First-principles data

Task: estimate the r²SCAN result for Na replacing Hf in monoclinic HfO2 (P21/c) (q = -3).
Answer: average partial charge from Bader analysis of 2 oxygen atoms 2.2 Å away from the defect center -1.26 e, Bader charge of one O atom 2.3 Å from the defect center (lower value of the 2 types at that distance) -1.33 e, Bader charge on a single O atom at 2.3 Å from the defect centre, the higher of 2 distinct values there -1.26 e, average partial charge from Bader analysis of 3 oxygen atoms 2.4 Å away from the defect center -1.33 e, Bader atomic charge at a single Hf site (distance to defect centre: 3.2 Å) 2.63 e and Bader atomic charge at a single Hf site (distance to defect centre: 3.3 Å) 2.65 e

Task: estimate the r2SCAN on r2SCAN+rVV10 geometries result for an O atom (in a molecule with no bond to the surface; bonded to C and Si) of intact adsorbed SiPh(OMe)3 on SiO2 (amorphous, 4.1 surface OH per nm²) (coverage 0.69 × 10¹⁴ cm⁻²) (remark: one small patch, and a learned potential made the glass; the surface is metastable, as it has a lower form).
Answer: Bader effective charge of oxygen in the ground state -1.39 e, net Bader charge of the core-ionized oxygen atom, core-hole charge included -0.78 e and core-hole-induced increase in the adsorbate's Bader electron count (overestimates CT) 0.05